{"compound": "Cr2Ru4BeSn", "space_group": "P4/mmm", "method": "HSE06 hybrid DFT", "remark": "doubtful: it includes the strain energy of another functional's geometry", "excess enthalpy over a mechanical mixture of Fm-3m CrRu₂Sn and Fm-3m CrRu₂Be [meV/atom]": 47.15}